Simulation summary

formula  space group  theory  remark  ΔE_mix vs. P-3m1 CrMoN2 and P-3m1 CrWN2 [meV atom⁻¹]
Cr4Mo3WN8  P-3m1  PBE  doubtful: the cell and its end members may not have kept one structure  -2.073